Calculated properties

Calculations on a top Si atom (originally bonded to 3 N and 1 F) carrying 1 OiPr (the surface has 1 F fewer) on F/NH-terminated β-Si3N4(0001) (6.0 F/nm², 6.0 NH/nm²) (1.50 nm^2 surface supercell) with r²SCAN+rVV10 yield a Bader charge q of the silicon atom of 3.25 e, a total net charge on the ligands (Bader) of -0.82 e, an outward atomic displacement of Si of 0.02 Å, a shortest Si–surface bond length of 1.70 Å and a number of surface bonds retained by the Si atom of 3.
With r2SCAN meta-GGA, we obtain for Si at the S position in zinc-blende ZnS a Q_Bader(Si), q = +4 of 1.31 e, a Q_Bader(Si), q = 0 of -0.22 e and a Q_Bader(Si), q = -2 of -0.22 e.